First-principles data

Formula  Symmetry  System  Theory  Remark  Result
sodium hexafluorobismuthate  R-3  -  r2SCAN  -  high-frequency relative permittivity 2.08; wavenumber of the lowest optical phonon at the Γ point 86 cm⁻¹; maximum zone-center phonon frequency with LO-TO splitting 598 cm⁻¹
CsRbYF5  C2221  -  r2SCAN  -  Debye average elastic wave velocity (v_m) 2.03 km/s; maximum sound velocity over all directions 4.28 km/s; lowest elastic wave velocity along any direction 1.66 km/s; acoustic impedance Z (polycrystal) 15.2 MRayl; amorphous limit of the lattice thermal conductivity at 300 K from the Cahill model 0.53 W/(m K)
YHTe  P-6m2  -  HSE06  -  computed minimum direct band gap 2.23 eV; crystal density 6.22 g/cc; energy above the lowest-energy combination of other phases -91 meV/atom
Au3NbTe4  P63/mmc  -  r2SCAN  -  net spin moment 0.00 Bohr magnetons per atom
Cs2HgPdBr6  I4/mmm  -  an optimally tuned hybrid with spin-orbit coupling  -  computed band gap 1.91 eV
Cu3In2Ga  P6/mmm  -  r2SCAN  -  crystal density 7.80 g/cc; energy above the lowest-energy combination of other phases 45 meV/atom; energy of cohesion 3.27 eV/atom; total density of states (TDOS) at E_F 0.30 per eV per atom
Rb3Cu3P2  R-3m  -  r2SCAN+rVV10  -  volume per atom 25.0 Å³/atom
ordered PtCd0.5Zn0.5  P4/mmm  -  r2SCAN  -  crystal density 15.06 g/cc; energy above the lowest-energy combination of other phases 62 meV/atom; energy of cohesion 3.94 eV/atom; total density of states (TDOS) at E_F 0.24 per eV per atom
beta-HfMo2O8  C2/c  -  r2SCAN, of the electrons alone, at long wavelengths  -  optical refractive index 2.115; refractive index anisotropy (Δn) 0.065
Li3SrCuN2  Imma  temperature: 300  Boltzmann equation in r2SCAN  -  directionally averaged lattice thermal conductivity κ_L at 300 K from the r2SCAN phonon BTE 7.78 W/(m K); r2SCAN phonon thermal conductivity κ_ph in the direction of poorest heat conduction at 300 K 2.29 W/(m K); κ_L,max/κ_L,min (r2SCAN, 300 K) 5.6; mean relative phonon linewidth at 300 K (r2SCAN) 2.6 %; proportion of κ_L due to wave-like phonon tunnelling at 300 K (Boltzmann equation, r2SCAN) 5 %
Au2TlBi  P-6m2  -  PBE  -  crystal density 12.89 g/cc; energy above the lowest-energy combination of other phases 8 meV/atom; energy of cohesion 2.70 eV/atom; total density of states (TDOS) at E_F 0.40 per eV per atom
RbBr2  C2/m  -  r2SCAN+rVV10  -  static dielectric constant 8.4
potassium tetrafluoroaluminate  Amm2  -  r2SCAN  without LO-TO splitting  highest optical phonon frequency at Γ 698 cm⁻¹
NaScS2  P63/mmc  carriers: holes  PBEsol, with the gap widened to HSE06's  -  optical dielectric constant ε_∞ with the gap opened to match HSE06 5.3; static permittivity ε_s (HSE06-corrected band gap) 16.3
SrMgHF3  Cmc21  -  HSE06  -  computed band gap 6.85 eV
KCdGeAs2  P-1  -  r2SCAN+rVV10  -  crystal density 4.79 g/cc; energy above the lowest-energy combination of other phases -23 meV/atom; energy of cohesion 2.88 eV/atom